Calculated properties

When a 2D sheet of YTeCl is calculated with GGA-PBEsol (remark: doubtful), the electron affinity is 4.37 eV.